Calculated properties

formula; symmetry; system; method; remark; result
gas-phase dissociative electron attachment e⁻ + InF3(NHMe2) → InF2(NHMe2)⁻ + F; -; -; r2SCAN-D4//ωB97X-D3(BJ); not checked against measurements; thermochemical threshold energy at 0 K 2.44 eV
c-boron nitride; -; arsenic in an interstitial position, net charge +3 e; PBEsol (partly with r2SCAN force constants) + T-matrix; "not checked against measurements; the defect's scattering is probably a little low; a weak resonance can come from the cell's size"; resonant phonon-scattering frequency 7.7 THz
Ca5Pd6Ge6; Im-3m; r2SCAN structure; LAK + Boltzmann transport with a constant mean free path; not checked against measurements; "transverse orbital magnetoresistance Δρ/ρ (averaged over three axes, with field times mean free path at 100 T nm) 2.6 %; transverse orbital magnetoresistance Δρ/ρ (averaged over three axes, with field times mean free path at 1000 T nm) 59 %; longitudinal orbital magnetoresistance Δρ/ρ (averaged over three axes, with field times mean free path at 100 T nm) 1.3 %; longitudinal orbital magnetoresistance Δρ/ρ (averaged over three axes, with field times mean free path at 1000 T nm) 14 %"
O-site F dopant in amorphous InGaZnO (In/Ga/Zn = 2/1/2); -; O site originally coordinated by Ga (1.80 Å), Zn (1.96 Å) and In (2.10 Å); DD-PBE0; "a learned potential made the glass; not checked against measurements; one site in one model"; transition level below conduction band (+1/-1) -0.44 eV
melt-quenched amorphous InGaZnO₄ (quench rate 3 K/ps); -; "11 non-hydroxyl O atoms (those within 4 Å of the defect) at interstitial H (charge -1; as a hydroxyl; nearest metals Ga at 2.4 Å, Ga at 2.5 Å, Zn at 2.5 Å, Ga at 2.6 Å and In at 2.7 Å)"; r2SCAN meta-GGA; "not checked against measurements; a learned potential made the glass; metals trap two of the electrons, and in HSE06 such forms are almost never as stable as charge +1; includes a lasting rearrangement of the glass; without the cell's charged background, about 0.2 eV higher per unit of positive charge"; mean initial-state O 1s binding-energy shift (relative to the same atoms without the defect) -0.06 eV
CH₂CH₂CHCHCH ring adsorbed on Co/Si-terminated CoSi₂(110); -; -; rev-vdW-DF2; -; "net Bader charge on the adsorbate -0.67 e; work function change on adsorption (one adsorbate per 1.21 nm²) -0.59 eV; highest harmonic wavenumber of the adsorbate 3084 cm-1"
silicon (Si); Fd3̄m; interstitial O at the 90° Shockley partial, Burgers vector 1/6⟨112⟩, line along ⟨110⟩, glide plane (111), core structure: glide set, with the single-period reconstruction, one defect per 15.4 Å of line; dielectric-dependent r2SCAN hybrid on r2SCAN geometries; "the same calculation in r2SCAN missed its lab check; may be wrong, to judge by measurements"; binding energy to the dislocation (positive if they attract, charge 0) 0.95 eV
gas-phase reaction InCp + H2O → In(OH) + CpH; -; -; transition-state theory on ωB97M(2)//PBE0-D3(BJ); "not checked against measurements; the barrier from the reactants' complex may be much higher"; "log10 of the rate per molecule in s⁻¹ under 100 Pa of the co-reactant (200 °C) -4.9; log10 of the rate per molecule in s⁻¹ under 100 Pa of the co-reactant (300 °C) -3.5; log10 of the rate per molecule in s⁻¹ under 100 Pa of the co-reactant (400 °C) -2.5"
a-SiO₂ with a surface OH coverage of 4.1 per nm²; -; "reaction [C5H9O2]* + HfCp(NMe2)3 → NMe2* + [C5H9O2]Hf(C5H5)(NMe2)2 (HfCp(NMe2)3 = (cyclopentadienyl)tris(dimethylamido)hafnium) at a full inhibitor layer of pivalic acid (bound by tBuCOOH + OH* → C5H9O2* + H2O; 2.8 per nm²), 1.45 nm² supercell"; r2SCAN+rVV10; "a spectator ligand has slipped on or left its metal; one patch of a glass that a learned potential made; the slab has a lower form"; "reacting Hf-O distance at the transition state 2.34 Å; reacting N-Si distance at the transition state 1.84 Å; reacting Hf-N distance at the transition state 2.39 Å; reacting O-Si distance at the transition state 2.34 Å"
a free-standing (100) film of 5 cation layers cut from monoclinic (P21/c) HfO2; -; bare; r2SCAN+rVV10; "the same calculation in HSE06 missed its lab check; the k-mesh can miss a band edge"; "ionisation energy (from the bulk band edge, face with the higher vacuum level) 7.94 eV; ionisation energy (from the bulk band edge, face with the lower vacuum level) 7.69 eV"
B-tantalum pentoxide; -; gold in an interstitial position; DD-RSH-CAM; "a lower state may be missing; spin-orbit coupling matters here, and is left out; less sure for a partly filled d or f shell; this method missed its lab check"; "transition level above valence band (+3/+1) 2.33 eV; transition level below conduction band (+3/+1) 3.32 eV"
stack of α-In2Se3 (fourfold side down), α-In2Se3 (fourfold side down) and α-In2Se3 (fourfold side up) (bottom to top) in AbBcA BcCaB CbAaC stacking; -; bottom-up stacking notation, uppercase anions; HSE06 on r2SCAN+rVV10 geometries; not checked against measurements; "mean electrostatic potential at layer 2's atoms minus layer 1's (from the bottom) -1342.9 mV; mean electrostatic potential at layer 3's atoms minus layer 2's (from the bottom) -1.4 mV"
Zn in place of Al at the 180° domain wall on (11-20) in wurtzite AlN; -; the armchair inversion boundary, charge -1, one defect per 107 Å² of wall, wall moving held flat; r2SCAN on r2SCAN+rVV10 geometries; "not checked against measurements; uncorrected for its images' field, which can attract the wall"; "barrier for the wall to step through the defect (easier direction) 1.969 eV; barrier for the wall to step through the defect (harder direction) 1.969 eV; highest overall climb for the wall to pass the defect (easier direction) 2.120 eV; highest overall climb for the wall to pass the defect (harder direction) 2.120 eV"
heavily doped InGaZnO₄ (R3m) in which 1.4×10²¹ hydrogen atoms per cm³ replace 2.78% of the oxygen atoms; -; crystal with Ga and Zn in separate layers, periodic array of neutral dopants, site beside 1 Ga and 3 Zn, at the undoped r2SCAN lattice, site symmetry m, no spin-orbit coupling; r2SCAN meta-GGA; the same calculation in HSE06 missed its lab check; "Fermi level above the valence band edge 3.167 eV; rise of the absorption edge 1.431 eV; optical effective mass of the electrons 0.519 m_e; unscreened plasma energy 1.90 eV"
adsorbed CH₂CC on Al-terminated Al₃Ti(110); -; -; rev-vdW-DF2; this method missed its lab check; formation energy (against CH4(g) and H2(g)) 3.93 eV
pentatitanium trisilicide (Ti₅Si₃); P6₃/mcm; jump of one host Ti atom into a neighboring Ti vacancy, 2.56 Å hop from the Ti 4d site to a symmetry-equivalent site, Δr = (0, 0, 0.5) in fractional coordinates; r2SCAN meta-GGA; "not checked against measurements; not relaxed in its magnetic state"; energy barrier 1.70 eV
H₂ adsorbed on fluorinated rutile TiO₂(110) with 5.2 terminal and 5.2 bridging F per nm²; -; undissociated, 0.87 molecules/nm²; HSE06-D3//r2SCAN+rVV10; "not checked against measurements; depends on the slab's thickness; the surface is metastable, as it has a lower form"; adsorption energy (negative if bound) -0.08 eV
baddeleyite (zirconia); -; carbon-for-oxygen substitution, charge +2, spin 1, on the O site with 3 Zr at a mean 2.09 Å, about C1 symmetry, nucleus: Zr with 6 O at 2.03 to 2.19 Å and 1 C at 2.40 Å, 2.4 Å from the atom with the most spin; PBEsol on HSE06 geometries; "this charge is never the stable one; the ground state is unsure; the isotropic part lacks core polarization"; axial ⁹¹Zr hyperfine coupling b (A∥ = a + 2b) -5.52 MHz
layered hexagonal (held flat) Zn0.67Mg0.33O with uncompensated vacancies on 2.08% of the O sites; -; relaxed lattice parameters and positions (zero stress), one Zn₃₂Mg₁₆O₄₇ SQS, no configurational averaging; HSE06 on r2SCAN+rVV10 geometries; this method missed its lab check; computed band gap (counting any defect levels) 2.4 eV
amorphous form of Ga₂O₃; -; "Ga atom (bonded to 4 O; 2.88 Å from the defect) at interstitial H (charge -1; as H on metal; nearest metals Ga at 1.6 Å, Ga at 2.4 Å, Ga at 2.6 Å, Ga at 2.9 Å and Ga at 2.9 Å)"; HSE06 on r2SCAN geometries; "such values missed their lab check; a learned potential made the glass; the structure isn't a minimum in HSE06; usually not the lowest form at this charge"; quadrupole coupling C_Q of ⁷¹Ga -22.3 MHz
two-atom system of uncharged P and Kr in free space; -; lowest electronic state found, head-on collision, vs. center-of-mass energy; scalar-relativistic LDA; not checked against measurements; "distance of closest approach (at 1000 eV) 0.516 Å; distance of closest approach (at 3000 eV) 0.3389 Å"
gas-phase dissociative ionization e⁻ + TeH(OSiMe3) → Te(OSiMe3)⁺ + H + 2 e⁻; -; -; PBE0-D3(BJ)//ωB97X-D3(BJ); not checked against measurements; thermochemical threshold energy at 0 K 10.34 eV
isolated Ir adatom on W(100); -; -; r2SCAN+rVV10; "this method missed its lab check on barriers; the slab's magnetism may be an artefact"; "hopping diffusion barrier in the easiest direction 1.395 eV; hopping diffusion barrier in the second easiest direction 1.487 eV; barrier for exchange with a surface atom 1.567 eV"
the gas-phase ion-pair formation e⁻ + SiMe3(O2CH) → SiMe2(O2CH)⁺ + CH3⁻ + e⁻; -; -; CCSD(T)//ωB97X-D3(BJ); not checked against measurements; thermochemical threshold energy at 0 K 9.63 eV
two-atom system of uncharged F and Ar in free space; -; positive sign corresponds to δ+ on Ar, lowest electronic state obtained; scalar-relativistic r2SCAN; -; "dipole moment (0.1 Å apart) 3.11 D; dipole moment (0.125 Å apart) 2.45 D; dipole moment (0.15 Å apart) 2.01 D; dipole moment (0.2 Å apart) 1.46 D; dipole moment (0.25 Å apart) 1.18 D; dipole moment (0.3 Å apart) 0.93 D"
the reaction SiCl3N(CH3)2* → N(CH3)2* + SiCl3* on Si-terminated NiSi2(111); -; -; r2SCAN+rVV10//rev-vdW-DF2; not checked against measurements; reaction energy (each species adsorbed separately) -0.86 eV
pristine Cu(111); -; "H2 adsorbed on a full inhibitor layer of methanethiol (bound by MeSH → CH3S* + ½ H2; 6.1 per nm²), cell footprint 1.48 nm², gas pressure set to 10 Pa"; transition-state theory on rev-vdW-DF2//r2SCAN+rVV10; r2SCAN+rVV10 missed its lab check on layers' densities and losses; log10 of the equilibrium fractional coverage by the intact molecule, ignoring reactions (250 °C) -7.9
initially bare wurtzite ZnO(10-10), after replacing 3.0 O per nm² by 2 Cl each; -; 1.34 nm² cell; r2SCAN+rVV10; "a rebuilt layer, which a real surface needn't reach; from a provisional projection"; "mean ICOHP of the intact back bonds to O before the modification (surface Zn bonded to 1 Cl of the added atoms) -2.18 eV; mean ICOHP of the intact back bonds to O after the modification (surface Zn bonded to 1 Cl of the added atoms) -2.10 eV"
perovskite CaTiO₃ with 1 Ca replaced by Mg in a supercell of 8 formula units; -; stress-free, space group Pm; r2SCAN+rVV10; not checked against measurements; largest displacement of O from its ideal site 0.65 Å
the reaction Pt(CH3)* + H* → Pt* + CH4* on Pt(111); -; -; optB88-vdW//rev-vdW-DF2; "the same calculation in rev-vdW-DF2 missed its lab check; the saddle is only one stage's, and another may be higher; DFT didn't follow the whole path"; activation barrier from the separately adsorbed reactants 0.42 eV
sinoite (disilicon dinitride oxide); -; missing nitrogen atom, charge -2, spin 1/2, about C1 symmetry, nucleus: Si with 1 O at 1.68 Å, 2 N at 1.78 to 1.82 Å and 1 Si at 2.36 Å, 2.36 Å from the atom with the most spin; DD-PBE0 on HSE06 geometries; the isotropic part lacks core polarization; "isotropic ²⁹Si hyperfine coupling a -30.5 MHz; axial ²⁹Si hyperfine coupling b (A∥ = a + 2b) -9.27 MHz"
germanium telluride (GeTe); R3m; polar rhombohedral structure, in tension along [0001], other stresses relaxed; RPBE; -; "true tensile stress (at 1% tensile strain) 0.15 GPa; true tensile stress (at 2.5% tensile strain) 0.35 GPa; true tensile stress (at 5% tensile strain) 0.56 GPa; true tensile stress (at 7.5% tensile strain) 0.65 GPa; true tensile stress (at 8.8% tensile strain) 0.67 GPa; true tensile stress (at 10% tensile strain) 0.66 GPa"